First-principles data

B3LYP-D4/C-PCM with 12 explicit outer waters gives [Ga(C₂H₈N₂)₂(H₂O)₂]³⁺ in aqueous solution (octahedral, singlet, ligand bound by 4 amine N; ligand, in any protonation state: ethylenediamine) a mean gallium–amine nitrogen bond length of 2.084 Å, a mean Ga–O(aqua) distance of 2.040 Å, a number of solute–outer water hydrogen bonds with the solute as donor of 8 and a n_HB accepted from outer-shell waters of 1.